{"formula": "TS of the protolysis TiBr4(g) + H2O2(g) → Ti(OOH)Br3(g) + HBr(g)", "case": "singlet pathway", "xc": "ωB97X-D3(BJ)", "breaking titanium–bromine bond distance [Å]": 3.11, "bond order (Mayer) of the Ti–Br bond undergoing cleavage": 0.30, "breaking hydrogen–oxygen bond distance [Å]": 1.25, "bond order (Mayer) of the H–O bond undergoing cleavage": 0.39, "length of the forming Ti–O bond [Å]": 2.00, "Mayer bond order of the incipient Ti···O bond": 1.05}
{"formula": "bare, unpassivated (0001) surface of the α polymorph of Al2O3", "case": "Cl atom (in Cl3Hf; bonded to Hf, and to Al of the surface; Cl-Hf 2.60 Å, Cl-surface Al 2.24 Å) of the adsorbed product of the step HfCl4 → HfCl3* + Cl*, adsorbed at a surface density of 0.73 × 10¹⁴ per cm²", "xc": "PBEsol ΔSCF on r²SCAN+rVV10 geometries", "remark": "its lab check passed, but had no case like this; the product may have lower forms", "binding energy Eb of the chlorine 2p3/2 level with respect to the vacuum level of the surface without adsorbates (calibrated to one measured line) [eV]": 204.77}
{"formula": "gas-phase dissociative ionization e⁻ + WCl5(NCMe) → WCl4(NCMe) + Cl⁺ + 2 e⁻", "case": "NCMe: acetonitrile", "xc": "B2GP-PLYP-D3(BJ)//ωB97X-D3(BJ)", "remark": "not checked against measurements", "thermodynamic threshold energy at 0 K [eV]": 15.59}
{"formula": "Au", "sg": "Fm-3m", "case": "N migration by the interstitial mechanism, path: the lowest for long-range travel", "xc": "DFT-r2SCAN", "remark": "the same calculation in PBEsol missed its lab check", "migration volume ΔVm = ∂Em/∂P [Å³]": -0.3, "strain derivative of the migration barrier for biaxial strain in the (111) plane (tensile positive), minimum over orientations [meV/%]": -51, "rate of change of the diffusion barrier with equibiaxial tensile strain in the (111) plane, highest value over orientations [meV/%]": 19, "strain coefficient of the migration energy under uniaxial tension along [100] [meV/%]": 0}
{"formula": "amorphous Si3N4 with 4.3 F and 4.3 NH per nm²", "case": "surface Si atom (bonded to F and 3 N; 1.5 Å below the surface's top heavy atom; one of 4 alike)", "xc": "r²SCAN on r²SCAN+rVV10 geometries", "remark": "one small patch, and a learned potential made the glass; the surface is metastable, as it has a lower form", "net Bader charge of the silicon atom in the ground state [e]": 3.10, "Si Bader charge (core-hole state, incl. hole charge) [e]": 3.05, "spread of the Si 2p3/2 initial-state shifts across like atoms (highest minus lowest) [eV]": 0.43}
{"formula": "(110) face of tungsten with one nickel atom incorporated substitutionally in its first atomic layer", "xc": "BEEF-vdW on rescaled rev-vdW-DF2 geometries", "remark": "the same calculation in rev-vdW-DF2 missed its lab check on pure metals", "substitution energy E_sub (Ni from FM bulk Ni, W to bulk W) [eV]": 0.01, "segregation energy E_seg with respect to the same type of site at a depth of 4.4 Å (negative if this site is favoured) [eV]": -1.08}
{"formula": "step in which adsorbed CH3CH(CH3)O and adsorbed N2H4 react to give adsorbed CH3CH(CH3)OH and adsorbed NH2NH on N/Ti-terminated TiN(100)", "xc": "rev-vdW-DF2", "N-H bond length in the transition state (breaking bond) [Å]": 1.58, "TS O···H distance (bond formation) [Å]": 1.09, "ν_imag of the transition state (magnitude, slab frozen) [cm-1]": 72, "net atomic Bader charges summed over the adsorbate in the transition state [e]": -0.67, "zero-point energy correction to the forward activation energy [eV]": -0.07}
{"formula": "am-InGaZnO4", "case": "O atom (neighbours Ga at 1.85 Å (which has 4 O), Zn at 1.87 Å (3 O), Zn at 1.95 Å (4 O); 3.82 Å from the defect) at an O vacancy holding one H (charge +1; as H on metal; the missing O was bonded to 2 In and 1 Zn; nearest metals In at 2.0 Å, In at 2.2 Å, Zn at 2.6 Å, Ga at 3.4 Å and Ga at 3.6 Å)", "xc": "HSE06 ΔSCF on r²SCAN geometries", "remark": "not checked against measurements; a learned potential made the glass; includes a lasting rearrangement of the glass; without the cell's charged background, about 0.2 eV higher per unit of positive charge", "EB(O 1s) − ⟨EB(O 1s, defect-free film)⟩ [eV]": 0.68}